First-principles data

r2SCAN with hybrid band edges run on amorphous La0.7Si0.3O1.65 on GaN (remark: a learned potential made the glass; this method failed a lab check: barrier for electrons) finished: electron tunneling barrier = 2.49 eV
r2SCAN+rVV10 with HSE06 band edges run on cubic ZrN(100)/cubic LiI(100), coincidence cell 2 (remark: this method failed a lab check: a barrier's change between two metals on one substrate) finished: φ_Bn = 0.914 eV, φ_Bp = 4.05 eV
r2SCAN+rVV10 with HSE06 band edges run on cubic Au(111)/orthorhombic Sr2Si(100) (remark: this method failed a lab check: a barrier's change between two metals on one substrate) finished: φ_Bn = 0.627 eV, φ_Bp = 0.165 eV
r2SCAN+rVV10 with HSE06 band edges run on hexagonal WC(10-10)/cubic InSb(100) (remark: this method failed a lab check: a barrier's change between two metals on one substrate) finished: φ_Bn = -0.0561 eV, φ_Bp = 0.145 eV
r2SCAN+rVV10 with HSE06 band edges run on hexagonal MoC(10-10)/cubic MgSe2(100) (remark: this method failed a lab check: a barrier's change between two metals on one substrate) finished: φ_Bn = 1.46 eV, φ_Bp = 1.20 eV
r2SCAN+rVV10 with HSE06 band edges run on cubic Au(100)/tetragonal Mg2NF(001) (remark: this method failed a lab check: a barrier's change between two metals on one substrate) finished: φ_Bn = 2.25 eV, φ_Bp = 1.42 eV
r2SCAN+rVV10 with HSE06 band edges run on K(110)/HfO2(−111) (baddeleyite type) finished: φ_Bn = 0.675 eV
r2SCAN+rVV10 with HSE06 band edges run on Pt(001)/rock salt-structured SrO(001) finished: φ_Bn = 2.98 eV
r2SCAN+rVV10 with HSE06 band edges run on Pm-3m VIr3(110) on Pnnm FeAs2(010), fit 2 (remark: this method failed a lab check: a barrier's change between two metals on one substrate) finished: φ_Bn = 0.394 eV, φ_Bp = 0.930 eV
r2SCAN+rVV10 with HSE06 band edges run on tetragonal Ni3P(110)/cubic BaS(100) (remark: this method failed a lab check: a barrier's change between two metals on one substrate) finished: φ_Bn = 0.995 eV, φ_Bp = 2.07 eV
r2SCAN+rVV10 with HSE06 band edges run on cubic Cu(110)/tetragonal CuAlS2(110) (remark: this method failed a lab check: a barrier's change between two metals on one substrate) finished: φ_Bn = 1.72 eV, φ_Bp = 1.41 eV
r2SCAN+rVV10 with HSE06 band edges run on Ir(001)/TiO2(101) (anatase type) finished: φ_Bn = 0.443 eV
r2SCAN+rVV10 with HSE06 band edges run on trigonal SiTe2(0001)/tetragonal AlGaAs2(112) [zincblende (110)], coincidence cell 3 (remark: this method failed a lab check: a barrier's change between two metals on one substrate) finished: φ_Bn = 0.886 eV, φ_Bp = 0.864 eV
r2SCAN+rVV10 with HSE06 band edges run on hexagonal Zr5Si3(10-11)/orthorhombic SnS(100) (remark: this method failed a lab check: a barrier's change between two metals on one substrate) finished: φ_Bn = 0.364 eV, φ_Bp = 0.865 eV
r2SCAN+rVV10 with HSE06 band edges run on P42/mnm MoO2(100) on P2/c MgWO4(010) (remark: this method failed a lab check: a barrier's change between two metals on one substrate) finished: φ_Bn = 1.07 eV, φ_Bp = 3.74 eV
r2SCAN+rVV10 with HSE06 band edges run on P6/mmm NbAu2(11-20) on F-43m BN(100) (remark: this method failed a lab check: a barrier's change between two metals on one substrate) finished: φ_Bn = 2.62 eV, φ_Bp = 3.18 eV
r2SCAN+rVV10 with HSE06 band edges run on AuIn2(111)/single-layer MoSe2 contact (remark: this method failed a lab check: a barrier's change between two contacts, against spectra) finished: φ_Bn = 0.639 eV, φ_Bp = 1.17 eV
r2SCAN+rVV10 with HSE06 band edges run on Cmc21 MoP2(010) on P2/c ScTaO4(010), fit 2 (remark: this method failed a lab check: a barrier's change between two metals on one substrate) finished: φ_Bn = 3.09 eV, φ_Bp = 2.70 eV
r2SCAN+rVV10 with HSE06 band edges run on CuAu(101)/litharge-structured PbO(001) finished: φ_Bn = 0.911 eV
r2SCAN+rVV10 with HSE06 band edges run on cubic Rh(111)/cubic GaAs(111)A, coincidence cell 2 (remark: this method failed a lab check: a barrier's change between two metals on one substrate) finished: φ_Bn = 0.856 eV, φ_Bp = 0.449 eV [lab value: Rh on GaAs: Schottky barrier for electrons = 0.9 eV (300 K, n-type; average where reported values spread)]
r2SCAN+rVV10 with HSE06 band edges run on P63/mmc TiSe(10-10) on I41/amd HfSiO4(101) (remark: this method failed a lab check: a barrier's change between two metals on one substrate) finished: φ_Bn = 4.34 eV, φ_Bp = 2.95 eV
r2SCAN+rVV10 with HSE06 band edges run on hexagonal YCo5(0001)/hexagonal K3P(0001) (remark: this method failed a lab check: a barrier's change between two metals on one substrate) finished: φ_Bn = 0.448 eV, φ_Bp = 0.425 eV
r2SCAN+rVV10 with HSE06 band edges run on orthorhombic PdGe(011)/orthorhombic Mg2SiO4(100) (remark: this method failed a lab check: a barrier's change between two metals on one substrate) finished: φ_Bn = 3.29 eV, φ_Bp = 3.49 eV
r2SCAN+rVV10 with HSE06 band edges run on cubic Pd(100)/orthorhombic CaZrO3(010) (remark: this method failed a lab check: a barrier's change between two metals on one substrate) finished: φ_Bn = 2.87 eV, φ_Bp = 2.77 eV